Calculated properties

Within r²SCAN+U, Ni7O8 (P-3m1) is found to have a site magnetic moment (max.) of 1.87 μB, a μ0M of 0.00 T, an absolute spin polarisation at the Fermi level of 100 % and an energy by which FM order is favored over the best competing order of -63 meV per magnetic atom.

Within r²SCAN+rVV10, TaFeAs2 (Pnma) is found to have a site magnetic moment (max.) of 2.45 μB, a μ0M of 0.42 T, an absolute spin polarisation at the Fermi level of 5 % and an energy by which FM order is favored over the best competing order of 18 meV per magnetic atom.